Within hybrid DFT (HSE06), silicon substituted for carbon near the interface of SiO2 with the (1-100) face of 4H-SiC (in 4H-SiC, 2.1 Å from interface 2, site coordinated by 4 Si) (remark: one site in one model; a metastable level; includes a wider rearrangement of the stack; its rebonding leaves an atom further out short of a bond; not converged with the cell's size; its depth differs with its charge; this method missed its lab check; includes rebonding) is found to have a Franck–Condon level for +4 → +3 above the valence band top of 4H-SiC of 1.64 eV, a relaxation energy after the vertical transition from charge +4 to +3 of 1.33 eV and a configuration coordinate displacement ΔQ for the +4/+3 transition of 15.8 amu^½ Å.